Relaxed structures from a DFT study of W substituting for Cu at the Σ5 (310)[001] symmetric tilt grain boundary in fcc Cu; one W atom per 0.20 nm² of boundary, pulled along its normal at 0 K with the lateral lattice held, 40-site bicrystal 3.6 Å across at its narrowest with boundaries 12 Å apart

They can include metastable forms, forms that only their symmetry keeps from distorting, and reference structures, such as a clean host or a free molecule. Many lattices were held, and may come from another functional. Learned potentials proposed many of the starting structures, and made any amorphous part.

A periodic cell (38 Cu and 2 W atoms), relaxed in RPBE with the lattice held, which leaves a tensile stress of 12.1 GPa along z:
40
Lattice="3.6801 0 0 0 5.8187 0 0 0 26.1024" pbc="T T T"
Cu 0.917 0.897 -0.001
W 2.757 4.793 0.002
Cu 0.917 3.163 1.245
Cu 2.757 1.345 1.765
Cu 0.917 5.458 2.273
Cu 2.757 3.758 2.99
Cu 0.917 1.986 3.682
Cu 2.757 0.25 4.295
Cu 0.917 4.347 4.936
Cu 2.757 2.612 5.563
Cu 0.917 0.866 6.203
Cu 2.757 4.949 6.847
Cu 0.917 3.202 7.488
Cu 2.757 1.468 8.116
Cu 0.917 5.564 8.756
Cu 2.757 3.829 9.369
Cu 0.917 2.057 10.06
Cu 2.757 0.356 10.776
Cu 0.918 4.469 11.286
Cu 2.758 2.651 11.806
W 0.918 1.021 13.052
Cu 2.758 4.918 13.051
Cu 2.758 2.651 14.296
Cu 0.918 4.469 14.816
Cu 2.757 0.356 15.325
Cu 0.918 2.056 16.042
Cu 2.757 3.829 16.733
Cu 0.917 5.563 17.346
Cu 2.757 1.467 17.986
Cu 0.918 3.201 18.614
Cu 2.757 4.948 19.254
Cu 0.917 0.865 19.898
Cu 2.757 2.612 20.539
Cu 0.917 4.346 21.166
Cu 2.757 0.25 21.807
Cu 0.917 1.985 22.42
Cu 2.757 3.757 23.11
Cu 0.917 5.457 23.827
Cu 2.757 1.346 24.336
Cu 0.917 3.164 24.857

A periodic cell (38 Cu and 2 W atoms), relaxed in RPBE with the lattice held, which leaves a tensile stress of 14.3 GPa along z:
40
Lattice="3.6801 0 0 0 5.8187 0 0 0 26.8208" pbc="T T T"
W 2.756 4.817 0.002
Cu 0.915 3.185 1.259
Cu 2.755 1.358 1.808
Cu 0.915 5.473 2.307
Cu 2.755 3.768 3.064
Cu 0.915 1.999 3.771
Cu 2.754 0.259 4.402
Cu 0.914 4.353 5.074
Cu 2.754 2.617 5.71
Cu 0.914 0.87 6.369
Cu 2.755 4.951 7.037
Cu 0.915 3.204 7.696
Cu 2.755 1.468 8.331
Cu 0.915 5.563 9.003
Cu 2.755 3.822 9.635
Cu 0.915 2.053 10.341
Cu 2.755 0.347 11.098
Cu 0.915 4.46 11.596
Cu 2.755 2.633 12.147
W 0.916 1.002 13.41
Cu 2.756 4.901 13.408
Cu 2.755 2.634 14.669
Cu 0.915 4.461 15.219
Cu 2.755 0.347 15.717
Cu 0.915 2.052 16.474
Cu 2.754 3.821 17.181
Cu 0.914 5.562 17.813
Cu 2.754 1.467 18.485
Cu 0.913 3.203 19.12
Cu 2.754 4.95 19.779
Cu 0.914 0.868 20.447
Cu 2.754 2.615 21.106
Cu 0.914 4.351 21.741
Cu 2.754 0.257 22.414
Cu 0.914 1.997 23.046
Cu 2.754 3.766 23.75
Cu 0.915 5.472 24.507
Cu 2.755 1.359 25.007
Cu 0.914 3.186 25.557
Cu 0.915 0.917 26.817

A periodic cell (38 Cu and 2 W atoms), relaxed in RPBE with the lattice held, which leaves a tensile stress of 15.9 GPa along z:
40
Lattice="3.6801 0 0 0 5.8187 0 0 0 27.5393" pbc="T T T"
W 2.753 4.863 -0.002
Cu 0.913 3.232 1.271
Cu 2.752 1.399 1.848
Cu 0.911 5.511 2.334
Cu 2.752 3.797 3.134
Cu 0.911 2.024 3.857
Cu 2.752 0.277 4.51
Cu 0.912 4.363 5.213
Cu 2.752 2.622 5.856
Cu 0.912 0.871 6.535
Cu 2.752 4.947 7.227
Cu 0.912 3.196 7.905
Cu 2.752 1.456 8.544
Cu 0.912 5.541 9.251
Cu 2.752 3.793 9.904
Cu 0.913 2.018 10.633
Cu 2.753 0.308 11.435
Cu 0.913 4.421 11.916
Cu 2.753 2.592 12.488
W 0.914 0.953 13.741
Cu 2.754 4.854 13.771
Cu 2.755 2.576 15.037
Cu 0.915 4.412 15.62
Cu 2.754 0.302 16.108
Cu 0.915 2.021 16.911
Cu 2.755 3.793 17.627
Cu 0.915 5.539 18.28
Cu 2.755 1.453 18.985
Cu 0.915 3.195 19.628
Cu 2.755 4.946 20.305
Cu 0.915 0.869 20.997
Cu 2.754 2.619 21.675
Cu 0.914 4.361 22.318
Cu 2.754 0.276 23.022
Cu 0.914 2.024 23.676
Cu 2.754 3.796 24.397
Cu 0.914 5.51 25.2
Cu 2.754 1.398 25.684
Cu 0.914 3.232 26.261
Cu 0.913 0.962 27.535

A periodic cell (38 Cu and 2 W atoms), relaxed in RPBE with the lattice held, which leaves a tensile stress of 17.0 GPa along z:
40
Lattice="3.6801 0 0 0 5.8187 0 0 0 28.2577" pbc="T T T"
Cu 0.924 3.299 1.277
Cu 2.764 1.46 1.88
Cu 0.923 5.567 2.346
Cu 2.764 3.843 3.201
Cu 0.924 2.063 3.938
Cu 2.764 0.307 4.619
Cu 0.924 4.381 5.354
Cu 2.764 2.632 6.003
Cu 0.924 0.877 6.703
Cu 2.764 4.945 7.413
Cu 0.924 3.193 8.109
Cu 2.764 1.445 8.756
Cu 0.924 5.517 9.491
Cu 2.764 3.758 10.177
Cu 0.924 1.975 10.929
Cu 2.764 0.259 11.781
Cu 0.924 4.369 12.236
Cu 2.764 2.535 12.833
W 0.924 0.898 14.096
Cu 2.763 4.795 14.127
Cu 2.763 2.52 15.403
Cu 0.922 4.36 16.01
Cu 2.763 0.254 16.475
Cu 0.922 1.98 17.333
Cu 2.763 3.761 18.07
Cu 0.923 5.518 18.754
Cu 2.762 1.445 19.487
Cu 0.923 3.193 20.138
Cu 2.762 4.947 20.831
Cu 0.922 0.877 21.544
Cu 2.762 2.631 22.239
Cu 0.922 4.38 22.888
Cu 2.763 0.307 23.626
Cu 0.922 2.065 24.306
Cu 2.763 3.846 25.053
Cu 0.923 5.565 25.906
Cu 2.762 1.456 26.365
Cu 0.922 3.291 26.964
W 2.763 4.925 28.237
Cu 0.923 1.026 28.254

A periodic cell (38 Cu and 2 W atoms), relaxed in RPBE with the lattice held, which leaves a tensile stress of 17.2 GPa along z:
40
Lattice="3.6801 0 0 0 5.8187 0 0 0 28.4373" pbc="T T T"
Cu 0.921 1.051 -0.001
Cu 0.92 3.325 1.276
Cu 2.761 1.485 1.891
Cu 0.922 5.589 2.343
Cu 2.761 3.862 3.219
Cu 0.92 2.078 3.96
Cu 2.76 0.319 4.654
Cu 0.922 4.388 5.392
Cu 2.763 2.639 6.039
Cu 0.922 0.883 6.743
Cu 2.761 4.95 7.458
Cu 0.92 3.194 8.16
Cu 2.76 1.444 8.81
Cu 0.922 5.512 9.548
Cu 2.762 3.752 10.243
Cu 0.922 1.966 10.995
Cu 2.76 0.245 11.864
Cu 0.921 4.352 12.313
Cu 2.763 2.516 12.92
W 0.923 0.883 14.199
Cu 2.762 4.78 14.208
Cu 2.761 2.51 15.494
Cu 0.922 4.347 16.103
Cu 2.762 0.242 16.554
Cu 0.923 1.964 17.426
Cu 2.761 3.75 18.173
Cu 0.922 5.51 18.87
Cu 2.762 1.44 19.608
Cu 0.922 3.19 20.257
Cu 2.761 4.945 20.959
Cu 0.921 0.878 21.672
Cu 2.761 2.632 22.372
Cu 0.922 4.381 23.017
Cu 2.761 0.314 23.758
Cu 0.921 2.078 24.461
Cu 2.761 3.867 25.224
Cu 0.923 5.583 26.096
Cu 2.762 1.475 26.535
Cu 0.921 3.306 27.138
W 2.761 4.948 28.4
